Within ωB97X-D3(BJ), gaseous Nb(SiMe3)Cl4⁺ (doublet, rearranged, cation of: tetrachloro(trimethylsilyl)niobium) is found to have a Nb–Si interatomic distance of 3.863 angstrom and a minimum internuclear distance r_min(Nb–Cl) of 2.224 angstrom.